Q: What does r2SCAN-L give for Rb2MgMnF6 [Fm-3m] (spins alternating (111) planes)?
A: The magnetization M is 0.00 Bohr magnetons per atom.